According to transition-state theory with Eckart tunneling on CCSD(T)//ωB97X-D3(BJ), the gas-phase proton-transfer reaction GeH₄ + HBr → GeH₃Br + H₂ (remark: the same calculation in ωB97M-V missed its lab check on rates; its basis overbinds saddles with such heavy atoms, so the barrier is probably too low) has a decadic logarithm of the reaction rate constant in cm³ per molecule per second at 100 °C in the high-pressure limit of -35.9, a decadic logarithm of the reaction rate constant in cm³ per molecule per second at 200 °C in the high-pressure limit of -30.8, a decadic logarithm of the reaction rate constant in cm³ per molecule per second at 300 °C in the high-pressure limit of -27.4 and a decadic logarithm of the reaction rate constant in cm³ per molecule per second at 400 °C in the high-pressure limit of -25.0.
According to transition-state theory with Eckart tunneling on r2SCAN-D4//ωB97X-D3(BJ), the gas-phase protolysis Sc(Me-amd)Cp2 + HI → Sc(Me-amd)CpI + CpH (Me-amd: N,N'-dimethylacetamidinate) (remark: the same calculation in ωB97M-V missed its lab check on rates) has a decadic logarithm of the reaction rate constant in cm³ per molecule per second at 100 °C in the high-pressure limit of -16.9, a decadic logarithm of the reaction rate constant in cm³ per molecule per second at 200 °C in the high-pressure limit of -16.4, a decadic logarithm of the reaction rate constant in cm³ per molecule per second at 300 °C in the high-pressure limit of -16.1 and a decadic logarithm of the reaction rate constant in cm³ per molecule per second at 400 °C in the high-pressure limit of -15.8.
At the transition-state theory with Eckart tunneling on CCSD(T)//ωB97X-D3(BJ) level, the gas-phase proton-transfer reaction SiHCl₃ + CH₃C(O)OH → SiCl₃OC(CH₃)(O) + H₂ (remark: the same calculation in ωB97M-V missed its lab check on rates) shows a decadic logarithm of the reaction rate constant in cm³ per molecule per second at 100 °C in the high-pressure limit of -27.5, a decadic logarithm of the reaction rate constant in cm³ per molecule per second at 200 °C in the high-pressure limit of -25.0, a decadic logarithm of the reaction rate constant in cm³ per molecule per second at 300 °C in the high-pressure limit of -23.2 and a decadic logarithm of the reaction rate constant in cm³ per molecule per second at 400 °C in the high-pressure limit of -22.0.
At the transition-state theory with Eckart tunneling on r2SCAN-D4//ωB97X-D3(BJ) level, the gas-phase addition reaction of RuOF₄ with N₂H₄ giving Ru(NH₂NH)(OH)F₄ (remark: not checked against measurements; needs a change of spin, so may be far slower; another path, which needs no crossing of spins, may set the rate; overstated, as the saddle lies below the reactants; may be far slower at low pressure) shows a log10 k_HPL (triplet pathway, T = 100 °C, k in cm³/molecule/s) of -13.0, a log10 k_HPL (triplet pathway, T = 200 °C, k in cm³/molecule/s) of -12.9, a log10 k_HPL (triplet pathway, T = 300 °C, k in cm³/molecule/s) of -12.8 and a log10 k_HPL (triplet pathway, T = 400 °C, k in cm³/molecule/s) of -12.6.
At the transition-state theory with Eckart tunneling on PBE0-D3(BJ)//ωB97X-D3(BJ) level, the abstraction ReF₆(g) + CH₃(g) → ReF₅(g) + CH₃F(g) (remark: not checked against measurements; strong spin-orbit coupling is left out) shows a decadic logarithm of the reaction rate constant in cm³ per molecule per second at 100 °C in the high-pressure limit of -11.3, a decadic logarithm of the reaction rate constant in cm³ per molecule per second at 200 °C in the high-pressure limit of -11.4, a decadic logarithm of the reaction rate constant in cm³ per molecule per second at 300 °C in the high-pressure limit of -11.5 and a decadic logarithm of the reaction rate constant in cm³ per molecule per second at 400 °C in the high-pressure limit of -11.5.
At the transition-state theory with Eckart tunneling on ωB97M-V//ωB97X-D3(BJ) level, the gas-phase silylation reaction SiH₂I₂ + Si₂Cl₆ → SiHI₂SiCl₃ + SiHCl₃ (remark: not checked against measurements) shows a decadic logarithm of the reaction rate constant in cm³ per molecule per second at 100 °C in the high-pressure limit of -53.9, a decadic logarithm of the reaction rate constant in cm³ per molecule per second at 200 °C in the high-pressure limit of -45.8, a decadic logarithm of the reaction rate constant in cm³ per molecule per second at 300 °C in the high-pressure limit of -40.6 and a decadic logarithm of the reaction rate constant in cm³ per molecule per second at 400 °C in the high-pressure limit of -36.9.
According to transition-state theory with Eckart tunneling on r2SCAN-D4//ωB97X-D3(BJ), the gas-phase abstraction Rh(EtCp)(CO)2 + Br → Rh(cyclo[C(CHCH3)CHCHCHCH])(CO)2 + HBr (remark: not checked against measurements; the pair may be trapped as a complex) has a decadic logarithm of the reaction rate constant in cm³ per molecule per second at 100 °C in the high-pressure limit of -9.5, a decadic logarithm of the reaction rate constant in cm³ per molecule per second at 200 °C in the high-pressure limit of -9.5, a decadic logarithm of the reaction rate constant in cm³ per molecule per second at 300 °C in the high-pressure limit of -9.5 and a decadic logarithm of the reaction rate constant in cm³ per molecule per second at 400 °C in the high-pressure limit of -9.5.
At the transition-state theory with Eckart tunneling on PBE0-D3(BJ)//ωB97X-D3(BJ) level, the gas-phase ligand exchange Nb(CH3)3F2 + Al(CH3)3 → Nb(CH3)4F + Al(CH3)2F (remark: not checked against measurements) shows a decadic logarithm of the reaction rate constant in cm³ per molecule per second at 100 °C in the high-pressure limit of -17.9, a decadic logarithm of the reaction rate constant in cm³ per molecule per second at 200 °C in the high-pressure limit of -17.3, a decadic logarithm of the reaction rate constant in cm³ per molecule per second at 300 °C in the high-pressure limit of -16.8 and a decadic logarithm of the reaction rate constant in cm³ per molecule per second at 400 °C in the high-pressure limit of -16.5.
According to transition-state theory with Eckart tunneling on PW6B95-D3(BJ)//ωB97X-D3(BJ), the gas-phase protolysis SiH(N(CH3)2)(OH)2 + H2O → Si(N(CH3)2)(OH)3 + H2 (remark: the same calculation in ωB97M-V missed its lab check on rates) has a decadic logarithm of the reaction rate constant in cm³ per molecule per second at 100 °C in the high-pressure limit of -31.4, a decadic logarithm of the reaction rate constant in cm³ per molecule per second at 200 °C in the high-pressure limit of -27.9, a decadic logarithm of the reaction rate constant in cm³ per molecule per second at 300 °C in the high-pressure limit of -25.6 and a decadic logarithm of the reaction rate constant in cm³ per molecule per second at 400 °C in the high-pressure limit of -23.9.
According to transition-state theory with Eckart tunneling on r2SCAN-D4//ωB97X-D3(BJ), the protolytic cleavage of a ligand from IrF₆ by CH₃C(O)OH yielding Ir(CH₃C(O)O)F₅ and HF in the gas phase (remark: the same calculation in ωB97M-V missed its lab check on rates; strong spin-orbit coupling is left out) has a decadic logarithm of the reaction rate constant in cm³ per molecule per second at 100 °C in the high-pressure limit of -34.9, a decadic logarithm of the reaction rate constant in cm³ per molecule per second at 200 °C in the high-pressure limit of -30.2, a decadic logarithm of the reaction rate constant in cm³ per molecule per second at 300 °C in the high-pressure limit of -27.1 and a decadic logarithm of the reaction rate constant in cm³ per molecule per second at 400 °C in the high-pressure limit of -24.9.
According to transition-state theory with Eckart tunneling on PBE0-D3(BJ)//ωB97X-D3(BJ), the gas-phase reaction SiI(CH₃)₂(N(CH₃)₂) + HI = SiI₂(CH₃)(N(CH₃)₂) + CH₄ (remark: the same calculation in ωB97M-V missed its lab check on rates) has a decadic logarithm of the reaction rate constant in cm³ per molecule per second at 100 °C in the high-pressure limit of -35.5, a decadic logarithm of the reaction rate constant in cm³ per molecule per second at 200 °C in the high-pressure limit of -30.9, a decadic logarithm of the reaction rate constant in cm³ per molecule per second at 300 °C in the high-pressure limit of -27.9 and a decadic logarithm of the reaction rate constant in cm³ per molecule per second at 400 °C in the high-pressure limit of -25.8.
At the transition-state theory with Eckart tunneling on PBE0-D3(BJ)//ωB97X-D3(BJ) level, the exchange reaction TaI₅(g) + SiCl₄(g) → TaClI₄(g) + SiCl₃I(g) (remark: not checked against measurements) shows a decadic logarithm of the reaction rate constant in cm³ per molecule per second at 100 °C in the high-pressure limit of -27.4, a decadic logarithm of the reaction rate constant in cm³ per molecule per second at 200 °C in the high-pressure limit of -24.8, a decadic logarithm of the reaction rate constant in cm³ per molecule per second at 300 °C in the high-pressure limit of -23.2 and a decadic logarithm of the reaction rate constant in cm³ per molecule per second at 400 °C in the high-pressure limit of -22.0.
At the transition-state theory with Eckart tunneling on PW6B95-D3(BJ)//ωB97X-D3(BJ) level, the gas-phase ligand exchange Hf(N(CH3)2)3Cp + AlH3 → HfH(N(CH3)2)3 + AlH2Cp (remark: not checked against measurements; in ωB97M-V at 300 °C it's limited by the products' separation, so only an upper bound; overstated, as the saddle lies below the reactants; the pair may be trapped as a complex) shows a decadic logarithm of the reaction rate constant in cm³ per molecule per second at 100 °C in the high-pressure limit of -19.1, a decadic logarithm of the reaction rate constant in cm³ per molecule per second at 200 °C in the high-pressure limit of -16.6, a decadic logarithm of the reaction rate constant in cm³ per molecule per second at 300 °C in the high-pressure limit of -15.0 and a decadic logarithm of the reaction rate constant in cm³ per molecule per second at 400 °C in the high-pressure limit of -13.9.
At the transition-state theory with Eckart tunneling on PW6B95-D3(BJ)//ωB97X-D3(BJ) level, the exchange reaction BBr₂CH₂CH₃(g) + Zn(C₂H₅)₂(g) → BBr(CH₂CH₃)₂(g) + Zn(C₂H₅)Br(g) (remark: not checked against measurements; overstated, as the saddle lies below the reactants) shows a decadic logarithm of the reaction rate constant in cm³ per molecule per second at 100 °C in the high-pressure limit of -16.1, a decadic logarithm of the reaction rate constant in cm³ per molecule per second at 200 °C in the high-pressure limit of -16.1, a decadic logarithm of the reaction rate constant in cm³ per molecule per second at 300 °C in the high-pressure limit of -16.1 and a decadic logarithm of the reaction rate constant in cm³ per molecule per second at 400 °C in the high-pressure limit of -16.1.
According to transition-state theory with Eckart tunneling on r2SCAN-D4//ωB97X-D3(BJ), the gas-phase oxidative addition of HF to RhCl(PF₃) to form RhHClF(PF₃) (remark: the same calculation in ωB97M-V missed its lab check on rates; needs a change of spin, so may be far slower; another path, which needs no crossing of spins, may set the rate; may be far slower at low pressure) has a log10 of the singlet-channel high-pressure limiting rate coefficient in cm³ molecule⁻¹ s⁻¹ at 100 °C of -11.2, a log10 of the singlet-channel high-pressure limiting rate coefficient in cm³ molecule⁻¹ s⁻¹ at 200 °C of -11.6, a log10 of the singlet-channel high-pressure limiting rate coefficient in cm³ molecule⁻¹ s⁻¹ at 300 °C of -11.8 and a log10 of the singlet-channel high-pressure limiting rate coefficient in cm³ molecule⁻¹ s⁻¹ at 400 °C of -12.0.
According to transition-state theory with Eckart tunneling on CCSD(T)//ωB97X-D3(BJ), the gas-phase proton-transfer reaction Ti(OH)Cl₃ + H₂O → Ti(OH)₂Cl₂ + HCl (remark: the same calculation in ωB97M-V missed its lab check on rates; its basis overbinds saddles with such heavy atoms, so the barrier is probably too low) has a decadic logarithm of the reaction rate constant in cm³ per molecule per second at 100 °C in the high-pressure limit of -20.0, a decadic logarithm of the reaction rate constant in cm³ per molecule per second at 200 °C in the high-pressure limit of -18.7, a decadic logarithm of the reaction rate constant in cm³ per molecule per second at 300 °C in the high-pressure limit of -17.9 and a decadic logarithm of the reaction rate constant in cm³ per molecule per second at 400 °C in the high-pressure limit of -17.2.
At the transition-state theory with Eckart tunneling on ωB97M-V//ωB97X-D3(BJ) level, the homogeneous gas reaction Al(CH₃)₂Cl + F → Al(CH₂)(CH₃)Cl + HF (abstraction by F) (remark: in ωB97M-V at 300 °C it's limited by collisions, so only an upper bound; overstated, as the saddle lies below the reactants; the pair may be trapped as a complex) shows a decadic logarithm of the reaction rate constant in cm³ per molecule per second at 100 °C in the high-pressure limit of -9.3, a decadic logarithm of the reaction rate constant in cm³ per molecule per second at 200 °C in the high-pressure limit of -9.2, a decadic logarithm of the reaction rate constant in cm³ per molecule per second at 300 °C in the high-pressure limit of -9.2 and a decadic logarithm of the reaction rate constant in cm³ per molecule per second at 400 °C in the high-pressure limit of -9.1.
According to transition-state theory with Eckart tunneling on CCSD(T)//ωB97X-D3(BJ), the exchange reaction AlH(CH₃)₂(g) + SiF₄(g) → AlH(CH₃)F(g) + SiF₃CH₃(g) (remark: not checked against measurements) has a decadic logarithm of the reaction rate constant in cm³ per molecule per second at 100 °C in the high-pressure limit of -21.0, a decadic logarithm of the reaction rate constant in cm³ per molecule per second at 200 °C in the high-pressure limit of -19.7, a decadic logarithm of the reaction rate constant in cm³ per molecule per second at 300 °C in the high-pressure limit of -18.7 and a decadic logarithm of the reaction rate constant in cm³ per molecule per second at 400 °C in the high-pressure limit of -18.1.
According to transition-state theory with Eckart tunneling on r2SCAN-D4//ωB97X-D3(BJ), the exchange reaction WCl₅(g) + GeH₄(g) → WHCl₄(g) + GeH₃Cl(g) (remark: not checked against measurements; strong spin-orbit coupling is left out) has a decadic logarithm of the reaction rate constant in cm³ per molecule per second at 100 °C in the high-pressure limit of -24.3, a decadic logarithm of the reaction rate constant in cm³ per molecule per second at 200 °C in the high-pressure limit of -22.0, a decadic logarithm of the reaction rate constant in cm³ per molecule per second at 300 °C in the high-pressure limit of -20.4 and a decadic logarithm of the reaction rate constant in cm³ per molecule per second at 400 °C in the high-pressure limit of -19.3.
According to transition-state theory with Eckart tunneling on PBE0-D3(BJ)//ωB97X-D3(BJ), the gas-phase proton-transfer reaction MoOF₄ + H₂O₂ → MoO(OOH)F₃ + HF (remark: the same calculation in ωB97M-V missed its lab check on rates) has a decadic logarithm of the reaction rate constant in cm³ per molecule per second at 100 °C in the high-pressure limit of -18.8, a decadic logarithm of the reaction rate constant in cm³ per molecule per second at 200 °C in the high-pressure limit of -17.8, a decadic logarithm of the reaction rate constant in cm³ per molecule per second at 300 °C in the high-pressure limit of -17.0 and a decadic logarithm of the reaction rate constant in cm³ per molecule per second at 400 °C in the high-pressure limit of -16.5.
According to transition-state theory with Eckart tunneling on r2SCAN-D4//ωB97X-D3(BJ), the gas-phase oxidative addition Pt(CH3)2(cod) + SiH2Cl2 → Pt(SiH2Cl)(CH3)2(cod)Cl (cod: 1,5-cyclooctadiene) (remark: the same calculation in ωB97M-V missed its lab check on rates; part of the path wasn't followed, so the barrier may be higher; may be far slower at low pressure) has a decadic logarithm of the reaction rate constant in cm³ per molecule per second at 100 °C in the high-pressure limit of -28.4, a decadic logarithm of the reaction rate constant in cm³ per molecule per second at 200 °C in the high-pressure limit of -25.6, a decadic logarithm of the reaction rate constant in cm³ per molecule per second at 300 °C in the high-pressure limit of -23.8 and a decadic logarithm of the reaction rate constant in cm³ per molecule per second at 400 °C in the high-pressure limit of -22.5.
According to transition-state theory with Eckart tunneling on PBE0-D3(BJ)//ωB97X-D3(BJ), the gas-phase abstraction Ti(N(CH3)2)2Cl2 + SiCl3 → Ti(N(CH3)2)2Cl + SiCl4 (remark: not checked against measurements; overstated, as the saddle lies below the reactants) has a decadic logarithm of the reaction rate constant in cm³ per molecule per second at 100 °C in the high-pressure limit of -16.0, a decadic logarithm of the reaction rate constant in cm³ per molecule per second at 200 °C in the high-pressure limit of -16.1, a decadic logarithm of the reaction rate constant in cm³ per molecule per second at 300 °C in the high-pressure limit of -16.1 and a decadic logarithm of the reaction rate constant in cm³ per molecule per second at 400 °C in the high-pressure limit of -16.1.
According to transition-state theory with Eckart tunneling on ωB97M-V//ωB97X-D3(BJ), the vapor-phase exchange reaction of SiH(CH₃)₂(N(CH₃)₂) with SiH₄ producing SiH₂(CH₃)(N(CH₃)₂) and SiH₃CH₃ (remark: not checked against measurements) has a decadic logarithm of the reaction rate constant in cm³ per molecule per second at 100 °C in the high-pressure limit of -51.4, a decadic logarithm of the reaction rate constant in cm³ per molecule per second at 200 °C in the high-pressure limit of -43.6, a decadic logarithm of the reaction rate constant in cm³ per molecule per second at 300 °C in the high-pressure limit of -38.5 and a decadic logarithm of the reaction rate constant in cm³ per molecule per second at 400 °C in the high-pressure limit of -34.9.
According to transition-state theory with Eckart tunneling on r2SCAN-D4//ωB97X-D3(BJ), the gas-phase conversion of Ti(CH₃CH(CH₃)O)4 to Ti(CH₃CH(CH₃)O)3(SiH₃) by SiH₄ with elimination of CH₃CH(CH₃)OH (remark: not checked against measurements) has a decadic logarithm of the reaction rate constant in cm³ per molecule per second at 100 °C in the high-pressure limit of -33.9, a decadic logarithm of the reaction rate constant in cm³ per molecule per second at 200 °C in the high-pressure limit of -29.5, a decadic logarithm of the reaction rate constant in cm³ per molecule per second at 300 °C in the high-pressure limit of -26.6 and a decadic logarithm of the reaction rate constant in cm³ per molecule per second at 400 °C in the high-pressure limit of -24.6.